Computed values

- monoclinic O₂Zr, Al_{Zr}, charge 0, spin 1/2, about C1 symmetry, nucleus: Zr with 7 O at 2.05 to 2.32 Å, 2.32 Å from the atom with the most spin: PBEsol on HSE06 geometries (remark: a lower, rearranged state exists) CQ(⁹¹Zr) -34.6 MHz, Voronoi atomic spin population ρ -0.011 electrons
- HfZrO4 (Pc), Ti on Hf's site, polar orthorhombic phase, Hf and Zr in alternate (001) planes, charge +1, spin 1/2, about C1 symmetry, nucleus: Zr with 7 O at 2.03 to 2.29 Å, 2.29 Å from the atom with the most spin: r2SCAN on HSE06 geometries (remark: not checked against measurements; a lower, rearranged state exists) CQ(⁹¹Zr) -36.5 MHz